| Compound | Space group | Case | Functional | Remark | Result |
|---|---|---|---|---|---|
| vapor-phase conversion of SiCl(CH3)3 and BH3 into SiH(CH3)3 and BH2Cl by exchange of ligands | - | - | ωB97X-D3(BJ) | - | Si-H distance (new bond, first product) 1.49 Å; MBO(Si–H) for the new bond in the first product 0.94; Si Hirshfeld charge (first product) 0.36 e |
| monoclinic Ga2O3 | - | Er_{Ga} center, Ga_oct site, q = 0 | DFT-PBEsol | - | d(Er–O) for the 3 closest O atoms 2.13 Å; longitudinal force constant Φ_L(Er–O) for the 3 O atoms nearest to Er 8.9 eV/Å²; Er–O distance (4th nearest O atom) 2.23 Å; Er–O stretching force constant for the 4th nearest O atom 4.8 eV/Å²; Er–O distance (5th to 6th nearest O atoms) 2.26 Å; radial spring constant between erbium and the 5th to 6th closest oxygen atoms 3.7 eV/Å² |
| the reaction AlF3* → AlF2* + F* on Al/Co-terminated CoAl(110) | - | - | RPBE//rev-vdW-DF2 | this method puts whole depositions too far uphill | energy of reaction with all species adsorbed separately 0.60 eV |
| silanol-terminated alpha-quartz SiO2(0001) (9.7 OH nm⁻², all geminal) | - | ordered monolayer of the aminosilane C8H21NSi (O-H* + R-SiMe2(NMe2) → O-SiMe2R* + HNMe2, R = butyl) | rev-vdW-DF2 | not checked against measurements; a small difference, which magnifies errors | reaction energy per additional molecule as coverage goes from 1.95 to 2.44 nm⁻² (negative if favourable) -0.8 eV; reaction energy per additional molecule as coverage goes from 2.44 to 3.25 nm⁻² (negative if favourable) 0.6 eV |
| wurtzite AlN | P63mc | C on N's site next to a vacancy of Al, charge -1, spin 1/2, about Cs symmetry, nucleus: Al with 3 N at 1.87 to 1.92 Å and 1 C at 1.94 Å, 3.12 Å from the atom with the most spin | r2SCAN on HSE06 geometries | this charge is never the stable one; the isotropic part lacks core polarization | isotropic hyperfine parameter a for ²⁷Al 4.30 MHz; axial hyperfine coupling constant b of ²⁷Al with A∥ = a + 2b -0.47 MHz |
| W | Pm-3n, #223 | F–vacancy complex, the lowest of the inequivalent W sites, F next to 3 W, including the vacancy's formation, F taken from F2 gas | RPBE on rescaled r2SCAN geometries | not checked against measurements | energy of solution ΔE_sol (ZPE not included) 2.70 eV; ZPE-corrected solution energy (ZPE from r2SCAN) 2.74 eV |
| Hf (single atom) / free-standing pristine 1L 1T-SnS2 | - | in the ground-state configuration | r2SCAN+rVV10 | the spin state depends on the k-mesh | Hirshfeld spin population of Hf, N↑ − N↓ 0.17 Bohr magnetons; net magnetic moment (spin) 2 Bohr magnetons |
| AlNi | Pm-3m, #221 | (2 -1 1)-oriented surface, unreconstructed, vicinal to Al-ended (100), third lowest-energy edge termination in PBEsol at midway chemical potentials, whose least coordinated atom is Al with 4 neighbours, with 1 more Al atom per period than the crystal and its terraces would have | LDA on rescaled PBEsol geometries | not checked against measurements | work function 4.55 eV |
| amorphous Si3N4 with 4.3 NH2 and 4.3 NH per nm² | - | surface Si atom (bonded to 4 N, and to O of the adsorbate; 1.7 Å below the adsorbate-free surface's top heavy atom) beside intact adsorbed Hf(OMe)4, coverage 0.86 per nm² | r2SCAN ΔSCF on r2SCAN+rVV10 geometries | its lab check passed, but had no case like this; one small patch, and a learned potential made the glass; the surface is metastable, as it has a lower form | Si 2p3/2 binding energy (referenced to the vacuum level of the adsorbate-free surface, calibrated to one measured line) 105.64 eV; XPS chemical shift of Si 2p3/2 from the substrate component 0.40 eV; Si 2p3/2 CLS in the initial-state approximation, relative to the substrate peak 0.44 eV; Si 2p3/2 XPS shift due to final-state effects, measured from the substrate's own peak -0.04 eV |
| one gold atom on an unsupported, defect-free monolayer of InSe | - | at the first-order saddle point of the penetration path | r2SCAN+rVV10 | - | distance from the sheet's mid-plane 2.79 Å; Bader charge of Au -0.27 e; shortest Au–Se distance d_min 2.63 Å; shortest Au–In distance d_min 2.75 Å; deformation energy, E_def, of the 2D sheet 0.77 eV |
| a-InGaZnO4 (cooling rate 3 K/ps) | - | Zn atom (bonded to 4 O; 3.97 Å from the defect) at interstitial H (charge -1; as a hydroxyl; nearest metals Ga at 2.6 Å, Ga at 2.6 Å, Zn at 3.1 Å, Zn at 3.1 Å and Zn at 3.2 Å) | DFT-r2SCAN | not checked against measurements; a learned potential made the glass; metals trap two of the electrons, and in HSE06 such forms are almost never as stable as charge +1; includes a lasting rearrangement of the glass; without the cell's charged background, about 0.2 eV higher per unit of positive charge; with the core hole its sign may differ | initial-state Zn 1s core-level binding energy shift relative to the Zn average in the defect-free film 0.28 eV; change in the atom's initial-state Zn 1s binding energy on introducing the defect -0.07 eV |
| reaction AsO2I(g) + e⁻ → AsO2(g) + I⁻(g) | - | - | B2GP-PLYP-D3(BJ)//ωB97X-D3(BJ) | not checked against measurements | thermochemical reaction threshold ΔE(0 K) -1.35 eV |